Calculated properties

Task: estimate the DFT (PBEsol) result for Li_Nb⁰ in BaLi2Nb2O7 (I4/mmm, #139) (24 atoms per supercell, pure elements as reference).
Answer: E_f 11.79 eV

Q: What does hybrid DFT (HSE06) give for the (010) face of SnY2Zn (P21/m, #11) (8.4 Å thick film)?
A: The work function φ is 3.20 eV.